DFT results

crystal, symmetry, system, theory, result
dicobalt boride (Co2B), I4/mcm, uniaxial strain ε = -0.5% along [110], PBEsol+DMFT, largest lasting moment of a d shell in the paramagnet 0.440 μB; largest instantaneous moment of a d shell 1.483 μB; mass enhancement of the quasiparticles 1.742
Cd3BN3, P4/mmm, -, SevenNet-l3i5 (machine-learned potential), volume 14.1 Å³/atom
Nb2AlC MAX phase, P63/mmc, +2.4% uniaxial strain along [11-20], PBEsol+DMFT, largest lasting moment of a d shell in the paramagnet 0.000 μB; largest instantaneous moment of a d shell 1.696 μB; mass enhancement of the quasiparticles 1.082
NaBaLaBr6, P3, +1% biaxial strain parallel to (0001), GGA-PBEsol, volume 29.9 Å³/atom